Compound, Space group, Theory, Average volume per atom [Å3/atom]
Mg4LaIn3, P4/mmm, HSE, 26.4
Cr3Ni5, "Cmmm, No. 65", MEAM (force field), 11.3